1. cubic perovskite CsHgF3: PBE crystal density 6.377 g/cm³, average nearest-neighbor distance 2.527 angstrom, lattice parameter a 4.667 angstrom, mean bond length between the Hg site and its 6 nearest neighbours 2.334 angstrom [observed: a = 4.57 Å (cubic perovskite)]